First-principles data

Crystal & Space group & Functional & Result \\
\hline
SnCr2O6 & P42/mnm, No. 136 & r2SCAN & shear modulus 110 GPa; Young's modulus 286 GPa \\
β-magnesium arsenide & P-3m1, No. 164 & r2SCAN+rVV10 & bulk modulus 60 GPa \\